Computed values

hybrid DFT (HSE06) run on SiZrCN (R3m, no. 160) finished: volume per atom = 10.1 A^3/atom
HISS run on Li2Ga2S3Se (C2) finished: computed band-gap energy = 4.53 eV
r2SCAN+rVV10 run on Ga2AlNP2 (I-4m2, no. 119), -1.5% strain applied along the [001] axis finished: E_strain = 1.348 meV atom⁻¹, uniaxial stress (tension positive) = -1.611 GPa
HISS run on RhTeS2 (C2/m, no. 12) finished: volume per atom = 20.7 A^3/atom